Calculated properties

compound & space group & theory & product of λ and the phonons' mean square energy in r2SCAN [meV²] & logarithmic mean energy of the phonons that couple in r2SCAN [meV] \\
\hline
TbPt₂Sn & P6₃/mmc & r2SCAN meta-GGA & 54 & 11.1 \\
Sc₄Ni₂C₅ & Pmm2 & r2SCAN meta-GGA & 709 & 36.8 \\